DFT results

crystal  space group  case  method  remark  result  experimental value
YGa3InN5  Imm2  -  PBEsol  -  cell volume per atom 11 Å³ per atom  -
ordered Al0.5InGa0.5O3  R3  -  PBE+D3  doubtful  hole conductivity effective mass (directional harmonic mean) 1.631 m_e  -
VAlBa2Se6  P4/mmm  -  PBE  -  E_f -1.1 eV atom⁻¹  -
TiSiO4  C2  -  SevenNet-0 (machine-learned potential)  -  E_f -3.0 eV atom⁻¹  -
Sn2TiSe6  C2/m  uniaxial strain ε = -1.5% along [010]  r2SCAN+rVV10  -  density of states N(E) averaged over approximately E_F ± 0.2 eV 0.129 states/eV per atom; E_strained − E_unstrained 1.976 meV per atom; σ (uniaxial, tension positive) -1.560 GPa  -
WMoN2Br2  P-6m2  at 5 GPa  PBE+D3(BJ)  -  density of states N(E) averaged over approximately E_F ± 0.2 eV 0.655 states/eV per atom  -
Ir5Pt3Si4  P3m1  -  MACE-MPA-0 (machine-learned potential)  -  G_VRH 62.60 GPa; aggregate Young's modulus Y (VRH) 169.4 GPa; elastic stiffness coefficient c11 348.9 GPa; elastic stiffness coefficient c12 204.7 GPa; elastic stiffness coefficient c13 181.9 GPa; elastic stiffness coefficient c33 166.2 GPa  -
V3O2F4  Pmn21  same cell size and shape as Mn3O2F4  PBE  -  net magnetic moment μ 0.8 μB per atom  -
ordered Ge0.75Si0.25  R3m  -1% equibiaxial strain in (10-10)  PBE  -  E_strained − E_unstrained 2.200 meV per atom; mean in-plane stress σ_∥ (positive = tensile) -1.562 GPa  -
Ni3Sb  Pm-3m  -  PBE  -  density 9.487 g/cm3; mean NN distance 2.642 Å; unit cell dimension a 3.736 Å; minimum distance from Ni to any other atom 2.642 Å  -
Fe2PBr  R-3m  -  WC  doubtful  density of states N(E) averaged over approximately E_F ± 0.2 eV 0.516 states/eV per atom; spin polarization near the Fermi level -65.71 %  -
ordered In0.5Ga1.5O3  Cm  uniaxial strain ε = +1.5% along [010]  PBE  -  longest O bond length in the first coordination shell 2.233 Å; average strain perpendicular to the loading direction -0.448 %  -
Sn2SeTe  P4mm  -  rev-vdW-DF2  -  cell volume per atom 27 Å³ per atom  -
ordered WS1.5Se0.5  -  2D sheet, both in-plane lattice constants changed by -1%  PBE  -  calculated band gap 1.8 eV  -
MoTe2  -  sheet, +2% uniaxial strain in its plane, at right angles to a shortest lattice vector, other dimensions held  PBE  -  E_strained − E_unstrained 4.259 meV per atom; 2D uniaxial stress σ (positive in tension) 1.721 N/m  -
Ga2S2Te  I41md  -1.2% biaxial strain in the (001) plane  PBEsol  -  conduction-band effective mass 0.36 m_e  -
Ni2In-type GaPtMn  -  AFM stacking of FM (0001) layers  LDA  doubtful: it includes the strain energy of another functional's geometry  ΔE vs. FM start 12.83 meV per Mn atom  -
ZnMn2Ge2O7  P-421m  -  r2SCAN  -  maximum site-projected spin moment 4.590 μB  -
rutile SnO2  P42/mnm  -2% biaxial strain in the (001) plane  GW (G0W0 from PBE)  -  calculated minimum direct band gap 1.996 eV  SnO2 (P42/mnm): band gap = 3.6 eV (n-type)
Hf6CN5  C2/m  +1.6% strain along the [100] axis, no transverse cell relaxation  r2SCAN  -  mean NN distance 2.254 Å; minimum first-shell distance around Hf 2.247 Å; longest Hf bond length in the first coordination shell 2.350 Å  -
HgPbSeTe  R3m  -  LDA  -  density of states N(E) averaged over approximately E_F ± 0.2 eV 0.289 states/eV per atom; Fermi velocity averaged over the Fermi surface 5.911 10⁵ m/s  -
Ca2BaSb2  Cmc21  -  SCAN  doubtful: it includes the strain energy of another functional's geometry  E_f -1.1 eV atom⁻¹  -
BiAgTeCl2  Cmcm  -  r2SCAN+rVV10  -  calculated minimum direct band gap 1.896 eV  -
ordered Mo0.5W0.5Te2  -  2D sheet  MACE-MPA-0 (machine-learned potential)  -  E_f -0.2 eV atom⁻¹  -
ordered Cd0.75Hg0.25S0.25Te0.75  Imm2  -  MACE-MPA-0 (machine-learned potential)  -  cell volume per atom 34 Å³ per atom  -
Na2TeO  P31m  -  MACE-MPA-0 (machine-learned potential)  -  elastic stiffness coefficient c44 4.21 GPa  -
TaFeBa2O6  P4/mmm  -  PBE  not the ground state  density of states N(E) averaged over approximately E_F ± 0.2 eV 0.238 states/eV per atom; spin polarization near the Fermi level -55.97 %; maximum site-projected spin moment 3.542 μB  -
CoCuSbP  P3m1  +1% biaxial strain in the (11-20) plane  LDA  -  cell volume per atom 15 Å³ per atom  -
Co4NbTi  F-43m  -  PBEsol  -  density of states N(E) averaged over approximately E_F ± 0.2 eV 1.500 states/eV per atom; spin polarization near the Fermi level -1.28 %  -
SnSi2Ge3  P3m1  -  LDA  -  cell volume per atom 23 Å³ per atom  -
Ti8C5  R-3m  pressure: 16 GPa  PBE  -  unit cell dimension a 5.985 Å; c-axis lattice parameter 14.42 Å; density 4.934 g/cm3; mean NN distance 2.076 Å; minimum first-shell distance around Ti 2.069 Å; longest Ti bond length in the first coordination shell 2.109 Å  Ti8C5 (trigonal ordered, R-3m) at ambient pressure: a = 6.115, c = 14.9 Å
ZrHfSiO6  P2  +1.5% uniaxial strain along [010]  PBEsol  -  cell volume per atom 21 Å³ per atom  -